First-principles data

Within PET-OMat-S (machine-learned potential), Sc3Al2N5 (Immm) is found to have a formation energy per atom of -1.6 eV per atom.
LuBi2O4Cl (P4/mmm, no. 123) (-0.5% isotropic strain within the (001) plane) was studied in PBEsol+D3, where its total energy per atom referenced to zero strain equals 0.723 meV per atom and its average of the two in-plane principal stresses (tension taken as positive) equals -1.326 GPa.
Within PBE+D3(BJ), ScSbSeTe2 (C2/m) is found to have a density of 5.865 g cm⁻³, a mean distance to the closest neighbouring atom of 2.844 Å, a cell parameter a of 19.83 Å, a lattice parameter b of 4.046 Å, a c of 7.117 Å and an angle β between the conventional lattice vectors a and c of 96.51 deg.
Within DFT-LDA, WReS4 (P-6m2, no. 187) (under an applied pressure of 2 GPa) is found to have a N(E) within ~0.2 eV of E_F of 0.562 states/eV per atom.
Zr3Co3GeSi2 (P-6, no. 174) was studied in SevenNet-l3i5 (machine-learned potential) (remark: without LO-TO splitting), where its highest phonon wavenumber at q = 0 (without LO–TO splitting) equals 365 cm^-1.
Within MACE-MPA-0 (machine-learned potential), Hf3Nb2O10 (I4/mmm, no. 139) is found to have a formation energy per atom of -3.2 eV per atom.
Within optB88-vdW, Hf2Nb3CN4 (Cm) (+3% shear strain between [001] and [010]) is found to have a N(E) within ~0.2 eV of E_F of 0.364 states/eV per atom.
Within MACE-MPA-0 (machine-learned potential), FeSO4 (Pnma) (+2% uniaxial strain along [001]) is found to have a total energy per atom referenced to zero strain of 0.882 meV per atom and a uniaxial tensile stress (negative in compression) of 1.117 GPa.